Computed values

| compound | case | method | remark | result |
|---|---|---|---|---|
| Ti(OMe)4 adsorbed on Si(100)-(2×1), with one OH and one H on each dimer, and every OH on the same side of the row | coverage 0.85 per nm², intact | HSE06-D3//r2SCAN+rVV10 | not checked against measurements; counts from the monomer, though the vapour can be largely dimers; at best metastable, as a reacted form is lower in r2SCAN+rVV10 | ΔE_ads (negative means binding) -1.04 eV |
| SiH₄ on clean GaP(110) | molecularly adsorbed at 0.80 per nm² | RPBE-D3//r2SCAN+rVV10 | the same calculation in r2SCAN+rVV10 missed its lab check | ΔE_ads (negative means binding) -0.28 eV |
| XeF₂ on hydroxylated α-Al₂O₃(0001) with 15.3 bridging OH per nm² | molecularly adsorbed at 0.73 per nm² | HSE06-D3//r2SCAN+rVV10 | not checked against measurements | ΔE_ads (negative means binding) -0.59 eV |
| BuNH2 adsorbed on amorphous SiO2 with 4.1 Si-CH3 per nm² | molecularly adsorbed at 0.69 per nm² | rev-vdW-DF2//r2SCAN+rVV10 | not checked against measurements; one small patch, and a learned potential made the glass | ΔE_ads (negative means binding) -0.58 eV |
| CHCOH on Ru(101̄5) | - | rev-vdW-DF2 | this method missed its lab check | binding energy to the surface (negative if bound) -3.85 eV; E_f [CH₄(g)/H₂O(g)/H₂(g) reference] 1.65 eV |
| Zn(C₂H₅)(acac)/Cu(111) adsorption system | acac: acetylacetonate | rev-vdW-DF2 | this method missed its lab check | binding energy to the surface (negative if bound) -1.19 eV; ΔE_f [Zn(s), CH₄(g), H₂O(g), H₂(g) reference] 5.78 eV |
| SiCl4 adsorbed on bare amorphous InGaZnO4 | coverage 0.86 per nm², intact | ωB97M-V//r2SCAN+rVV10 | not checked against measurements; one small patch, and a learned potential made the glass; at best metastable, as a reacted form is lower in r2SCAN+rVV10 | ΔE_ads (negative means binding) -1.42 eV |
| HCl adsorbed on bare θ-TaN(0001), ending in Ta | molecularly adsorbed at 1.12 per nm² | RPA@PBEsol//r2SCAN+rVV10 | not checked against measurements; the surface is metastable, as it has a lower form; at best metastable, as a reacted form is lower in r2SCAN+rVV10 | ΔE_ads (negative means binding) -0.18 eV |
| N₂ adsorbate on dimerized Si₀.₅Ge₀.₅(100), 2×1 reconstruction, every dimer atom carrying exactly one H | molecularly adsorbed at 0.82 per nm² | RPBE-D3//r2SCAN+rVV10 | not checked against measurements; one random arrangement of the alloy | ΔE_ads (negative means binding) -0.11 eV |
| N₂H₄* on Br-precovered Mo(110), 6.2 Br nm⁻² | A = 1.12 nm² | rev-vdW-DF2 | this method missed its lab check on clean surfaces | binding energy to the surface (negative if bound) -1.50 eV; adsorption energy difference from the bare surface (positive if weaker) 0.23 eV |
| EtSH adsorbed on bare hexagonal La2O3(0001) | molecularly adsorbed at 0.83 per nm² | RPBE-D3//r2SCAN+rVV10 | not checked against measurements; at best metastable, as a reacted form is lower in r2SCAN+rVV10 | ΔE_ads (negative means binding) -0.53 eV |
| SiH₃(NiPr₂) on TiN(111) with surface NH groups at full coverage in the next nitrogen lattice positions | molecularly adsorbed at 1.08 per nm² | rev-vdW-DF2 | not checked against measurements; an idealized termination | ΔE_ads (negative means binding) -0.55 eV |
| TiCl4 adsorbed on hydroxylated monoclinic HfO2(-111), with 2.3 terminal OH and 2.3 bridging OH per nm² | coverage 0.76 per nm², intact | r2SCAN+rVV10 | not checked against measurements; a bond of the surface opens | ΔE_ads (negative means binding) -2.45 eV |
| cyclo[CH₂CH₂CH₂CH₂CH₂](ads) on Al₃Sc(111), Al/Sc-terminated | - | r2SCAN+rVV10//rev-vdW-DF2 | the same calculation in rev-vdW-DF2 missed its lab check | binding energy to the surface (negative if bound) -0.49 eV; formation energy referenced to gas-phase CH₄ and H₂ 3.44 eV |
| RuCp2 adsorbed on hydroxylated anatase TiO2(001), with 4.7 terminal OH per nm² | molecularly adsorbed at 0.78 per nm² | HSE06-D3//r2SCAN+rVV10 | not checked against measurements; the real surface's reconstruction is left out | ΔE_ads (negative means binding) -0.86 eV |
| CO₂/m-ZrO₂(1̄11) (clean surface) | molecularly adsorbed at 0.75 per nm² | HSE06-D3//r2SCAN+rVV10 | - | ΔE_ads (negative means binding) -1.40 eV |